BaBe2WN4 (P31c) was studied in TASK, where its theoretical offset of the lowest direct gap above the band gap from the TASK meta-GGA equals 0.60 eV.
NbBO4 (I41/amd) was studied in TASK, where its theoretical offset of the lowest direct gap above the band gap from the TASK meta-GGA equals 0.02 eV.
Within TASK, Be2SiO4 (I-42d) is found to have a theoretical offset of the lowest direct gap above the band gap from the TASK meta-GGA of 0.06 eV.
Within TASK, Ti2Pt2AlSb (P-4m2) is found to have a theoretical offset of the lowest direct gap above the band gap from the TASK meta-GGA of 0.07 eV.
Within TASK, ScHfVSiO8 (I-4m2) is found to have a theoretical offset of the lowest direct gap above the band gap from the TASK meta-GGA of 0.00 eV.
SrCaAlTaO6 (I-4) was studied in TASK, where its theoretical offset of the lowest direct gap above the band gap from the TASK meta-GGA equals 0.00 eV.
Within TASK, CuBe3AlO5 (P3m1) is found to have a theoretical offset of the lowest direct gap above the band gap from the TASK meta-GGA of 0.00 eV.
LiBaMgGaSiN4 (I-4) was studied in TASK, where its theoretical offset of the lowest direct gap above the band gap from the TASK meta-GGA equals 0.00 eV.
Within TASK, BaTiO3 (P6_3/mmc) is found to have a theoretical offset of the lowest direct gap above the band gap from the TASK meta-GGA of 0.00 eV.
Within TASK, GaAl3O6 (R3) is found to have a theoretical offset of the lowest direct gap above the band gap from the TASK meta-GGA of 0.06 eV.
Y2Si2O7 (Fd-3m) was studied in TASK, where its theoretical offset of the lowest direct gap above the band gap from the TASK meta-GGA equals 0.09 eV.
La2ScAlO6 (P2_1/c) was studied in TASK, where its theoretical offset of the lowest direct gap above the band gap from the TASK meta-GGA equals 0.03 eV.
Within TASK, InPO4 (Pnma) is found to have a theoretical offset of the lowest direct gap above the band gap from the TASK meta-GGA of 0.11 eV.
HfZrRu4Si2 (P4/mmm) was studied in TASK, where its theoretical offset of the lowest direct gap above the band gap from the TASK meta-GGA equals 0.00 eV.
Within TASK, CaGeWO6 (Pna2_1) is found to have a theoretical offset of the lowest direct gap above the band gap from the TASK meta-GGA of 0.11 eV.
Within TASK, LiAlC (P6_3mc) is found to have a theoretical offset of the lowest direct gap above the band gap from the TASK meta-GGA of 1.51 eV.